We ran r²SCAN+rVV10 on AuBaTe₃U (Cmcm) and found that its volume is 33 Å^3/atom.